Calculated properties

Task: estimate the hybrid DFT (HSE06) result for W_Ti in tausonite (STO).
Answer: distance from the W atom to its nearest neighbour, O (charge +2) 1.90 Å and displacement of the W atom from the lattice site (charge +2) 0.00 Å

Task: estimate the RPBE on r2SCAN geometries result for Al substituting for Ta in amorphous TaN (sample mean, one value per site) (remark: not checked against measurements; a learned potential made the glass; some hops don't start from their lowest state; some hops end in hardly any well; sites were chosen for an easy hop of the host's atom).
Answer: barrier to hop into a neighbouring Ta vacancy 0.34 eV

Q: What does rev-vdW-DF2 give for the loss of one H atom from adsorbed AlH3Cl to the Ru(0001) surface, leaving AlH2Cl* and H* (remark: this method puts whole depositions too far uphill)?
A: The reaction energy (each species adsorbed separately) is -0.01 eV.

Task: estimate the transition-state theory on optB88-vdW//r2SCAN+rVV10 result for the reaction O-H* + TiCl4 → O-TiCl3* + HCl at a full inhibitor layer of aniline (bound by aniline + OH* → C6H6N* + H2O; 2.7 per nm²), less one molecule per cell, on amorphous TiO2 with 4.1 OH/nm² (supercell area 1.46 nm², p_gas = 10 Pa) (remark: not checked against measurements; one patch of a glass that a learned potential made; with estimated vibrations).
Answer: log10 of the net rate per site in s⁻¹, ignoring competing reactions (150 °C) 1.7, log10 of the net rate per site in s⁻¹, ignoring competing reactions (250 °C) 3.8 and log10 of the net rate per site in s⁻¹, ignoring competing reactions (350 °C) 4.2

Task: estimate the RPBE//rev-vdW-DF2 result for the reaction Ti(N(CH3)2)2(NH3)Cl* → Ti(N(CH3)2)2(NH3)* + Cl* on N/Ti-terminated TiN(100).
Answer: activation barrier from the adsorbed reactant 0.62 eV

Task: estimate the PBE0-D3(BJ)//ωB97X-D3(BJ) result for the electron-impact fragmentation of SnH3Br gas into the cation SnH3⁺ and the atomic anion Br⁻ (remark: not checked against measurements).
Answer: thermochemical threshold energy at 0 K 7.76 eV

Task: estimate the DFT (PBEsol) result for zinc blende AlN with Nd on 16.7% of the cation sites (stress-free, one quasi-random Al40Nd8N48 cell) (remark: not checked against measurements).
Answer: energy relative to the wurtzite phase 62.7 meV per formula unit

Task: estimate the DFT (r2SCAN) result for an O atom (bonded to 1 In and 3 Zn; 3.25 Å from the defect) at an O vacancy (charge +2; the missing O was bonded to 1 In and 3 Zn; nearest metals Zn at 2.0 Å, In at 2.2 Å, Zn at 2.4 Å, Zn at 2.7 Å and Zn at 3.3 Å) in amorphous InGaZnO4 (remark: such values missed their lab check; a learned potential made the glass; includes a lasting rearrangement of the glass; the sign means little, as η is near 1).
Answer: quadrupole coupling C_Q of ¹⁷O -2.26 MHz and field-gradient asymmetry η 0.93

Task: estimate the r2SCAN+rVV10 result for the band of the symmetric Si-H stretch of SiH3 bonded to Si (2 modes per cell) at the reacting site after the step Si2H6(g) → SiH3* + SiH3* (at the two atoms of one dimer (bare Si and bare Si)) on Si0.25Ge0.75(001)-(2×1) with all other surface sites capped by H (A_cell = 2.5 nm²) (remark: the product may have lower forms).
Answer: harmonic wavenumber (intensity-weighted mean) 2194 cm-1, anharmonic wavenumber (Morse estimate) 2117 cm-1 and harmonic wavenumber with D in place of H 1561 cm-1

Task: estimate the transition-state theory on rev-vdW-DF2//r2SCAN+rVV10 result for the reaction O-[C3H9Si]* + MoO2Cl2 → O-MoOCl2(O[C3H9Si])* at a full inhibitor layer of (dimethylamino)trimethylsilane (bound by SiMe3(NMe2) + H* → SiC3H9* + C2H7N; 2.7 per nm²) on amorphous Al2O3 with 7.2 OH/nm² (supercell area 1.11 nm², p_gas = 10 Pa) (remark: not checked against measurements; one patch of a glass that a learned potential made; the slab has a lower form; with estimated vibrations).
Answer: log10 of the rate constant of the reaction from the adsorbed state in s⁻¹ (400 °C) 2.8

Task: estimate the transition-state theory on ωB97M-V//r2SCAN+rVV10 with a CCSD(T) cluster correction result for the etch step (*O)3Si(OH) + HF(g) → (*O)3SiF + H2O(g) (HF replacing OH, with a neighbouring group of the surface as the proton's relay) on amorphous SiO2 with an OH coverage of 4.1 nm⁻² (Si site with initial Si–O bond lengths of 1.60, 1.63, 1.64 and 1.64 Å, cell area 1.45 nm²) (remark: r2SCAN+rVV10 missed its lab check on barriers; one patch of a glass that a learned potential made; one site of one small amorphous model; the surface is metastable, as it has a lower form).
Answer: log10 of the rate of crossing the barrier in s⁻¹ (from the gas at 1 Torr, per free site, 25 °C) -17.2, log10 of the rate of crossing the barrier in s⁻¹ (from the gas at 1 Torr, per free site, 250 °C) -9.2, log10 of the rate of crossing the barrier in s⁻¹ (from the gas at 1 Torr, per free site, 600 °C) -5.0, log10 of the rate constant of crossing the barrier in s⁻¹ (from the adsorbed state, 25 °C) -15.3, log10 of the rate constant of crossing the barrier in s⁻¹ (from the adsorbed state, 250 °C) -3.7 and log10 of the rate constant of crossing the barrier in s⁻¹ (from the adsorbed state, 600 °C) 2.4

Task: estimate the DFT (r2SCAN) result for substitutional Mn on the Ga site at a pure-screw threading dislocation (b = c) in GaN (gallium nitride) (space group P63mc) ([0001] Burgers vector, [0001] line, energetically preferred core among those found, defect–defect distance along the line 10.4 Å) (remark: this method missed its lab check in Si).
Answer: binding energy to the dislocation (positive if they attract, Fermi level at mid-gap, charge +1 at the core and 0 in the bulk) 1.93 eV, binding energy to the dislocation (positive if they attract, charge +1) 2.31 eV, binding energy to the dislocation (positive if they attract, charge 0) 1.56 eV and binding energy to the dislocation (positive if they attract, charge -1) 1.09 eV

Q: What does RPBE//rev-vdW-DF2 give for acac ligand loss from Al(CH₃CH(CH₂)CH₃)2(acac)* to give Al(CH₃CH(CH₂)CH₃)2* and acac* on the Al/Sc termination of Al₃Sc(111) (acac: acetylacetonate) (remark: this method puts whole depositions too far uphill)?
A: The reaction energy (each species adsorbed separately) is -0.72 eV.

Task: estimate the optB88-vdW//rev-vdW-DF2 result for NH3 adsorbed on Mo(110) precovered with 8.9 Cl per nm² (1.12 nm² cell) (remark: the same calculation in rev-vdW-DF2 missed its lab check on clean surfaces; the layer rearranges into a higher form than its reference, and a lower one may exist).
Answer: adsorption energy (negative if bound) -0.44 eV and change in adsorption energy from the clean surface (positive if weaker) 0.68 eV

Task: estimate the r2SCAN + defect scattering theory result for off-center substitutional Cl at the Cu site in CuAl2 (copper dialuminide) (space group I4/mcm) (remark: not checked against measurements).
Answer: residual resistivity in the dilute limit (averaged over directions) 13.6 μΩ cm per at.%, residual resistivity in the dilute limit (along a) 14.6 μΩ cm per at.% and residual resistivity in the dilute limit (along c) 11.5 μΩ cm per at.%

Task: estimate the r2SCAN on r2SCAN+rVV10 geometries result for a surface Ge atom (bonded to 3 Ge, and to N of the adsorbate; 0.6 Å below the adsorbate-free surface's top heavy atom; one of 3 alike) beside the adsorbed product of the step Hf(NEtMe)4 → Hf(NEtMe)3* + NEtMe* on bare Ge(100) slab with p(2×2) dimer buckling (areal coverage of 0.78 per square nanometer) (remark: the product may have lower forms).
Answer: Bader charge of Ge (ground state) 0.24 e, Bader charge of Ge (with the core hole, counting its charge) 0.04 e and range of the initial-state Ge 3d5/2 shifts over the like atoms (highest less lowest) 0.38 eV

Q: What does r2SCAN (VASP) give for Se on Si's site at the intrinsic stacking fault on (111) in Si (space group Fd-3m) (charge 0)?
A: The Bader charge of Se (on the site nearest the fault plane) is -0.8 e, the shortest Se-Si distance (on the site nearest the fault plane) is 2.541 Å, the displacement of Se off its site (on the site nearest the fault plane) is 0.00 Å, the Bader charge of Se (far from the fault) is -0.8 e, the shortest Se-Si distance (far from the fault) is 2.548 Å and the displacement of Se off its site (far from the fault) is 0.00 Å.

Task: estimate the r2SCAN+rVV10//rev-vdW-DF2 result for cleavage of bromine from surface-bound MoOBr4, with MoOBr3 and Br both staying adsorbed, on tetragonal MoSi2(112) terminated by silicon (remark: the same calculation in rev-vdW-DF2 missed its lab check; further bonds break past the saddle).
Answer: energy of the transition state relative to the gas-phase reactant -3.84 eV

Task: estimate the DFT-LDA result for NaCl-type MgO with 4 Be substituted for Mg per 16 formula units ((111) epilayer at -2% biaxial strain, single SQS cell of P1 symmetry) (remark: not checked against measurements; for one orientation of the dopants).
Answer: strain energy relative to the stress-free cell 13.2 meV per formula unit and mean in-plane stress (positive if tensile) -5.6 GPa

Task: estimate the r2SCAN+SOC + Boltzmann transport with a constant relaxation time result for IrNbSi (space group Pnma) (r²SCAN geometry, b < a < c setting) (remark: the same calculation in r2SCAN missed its lab check on Hall coefficients for a constant mean free path; a component's sign depends on the scattering that is assumed).
Answer: ordinary weak-field Hall coefficient at 295 K (negative if electron-like) (field along a) -2.84 ×10⁻¹⁰ m³/C, ordinary weak-field Hall coefficient at 295 K (negative if electron-like) (field along b) -4.42 ×10⁻¹⁰ m³/C, ordinary weak-field Hall coefficient at 295 K (negative if electron-like) (field along c) -25.4 ×10⁻¹⁰ m³/C and ordinary weak-field Hall coefficient at 295 K (negative if electron-like) (averaged over directions) -10.9 ×10⁻¹⁰ m³/C

Task: estimate the DD-RSH-CAM result for Ce_La in hexagonal lanthana (space group P-3m1) (remark: this charge state isn't settled).
Answer: distance from the Ce atom to its nearest neighbour, O (charge -2) 2.34 Å, displacement of the Ce atom from the lattice site (charge -2) 0.12 Å, distance from the Ce atom to its nearest neighbour, O (charge -3) 2.36 Å and displacement of the Ce atom from the lattice site (charge -3) 0.13 Å

Task: estimate the HSE06 on r2SCAN+rVV10 geometries result for a β-Ga2O3(001) slab in vacuum (3 cation layers, bulk space group C2/m) (Miller indices referred to a 12.2 × 3.0 × 5.8 Å cell, clean surface) (remark: not checked against measurements; it may have no barrier to the lower form; only metastable; the k-mesh can miss a band edge).
Answer: electron affinity (from the bulk band edge, face with the higher vacuum level) 4.98 eV and electron affinity (from the bulk band edge, face with the lower vacuum level) 4.86 eV

Task: estimate the r2SCAN+rVV10 result for B-doped wurtzite Al0.67Sc0.33N with B on 16.7% of cation sites ((0001) growth plane, +2% biaxial strain, disorder represented by a single quasi-random Al24Sc16B8N48 supercell).
Answer: effective coordination number of Al 3.9, mean bond length of Al 1.906 Å, effective coordination number of Sc 4.2, mean bond length of Sc 2.115 Å, effective coordination number of B 2.9 and mean bond length of B 1.506 Å

Task: estimate the LAK on r2SCAN geometries result for a Ga atom (neighbours O at 1.83, 1.85 and 1.89 Å; H at 1.60 Å; nearest metal Ga at 3.17 Å; 1.6 Å from the defect) at an O vacancy holding one H (charge 0; as H on metal; the missing O was bonded to 1 In, 2 Ga and 1 Zn; nearest metals Ga at 1.7 Å, In at 1.8 Å, Ga at 2.1 Å, Zn at 2.6 Å and Zn at 3.6 Å) in non-crystalline In–Ga–Zn oxide with [In]:[Ga]:[Zn] = 1:2:1 (remark: a learned potential made the glass; this form is never the stable one in HSE06).
Answer: net s spin on the atom (in its PAW sphere) 0.026 electrons, net p spin on the atom (in its PAW sphere) 0.038 electrons and net d spin on the atom (in its PAW sphere) 0.005 electrons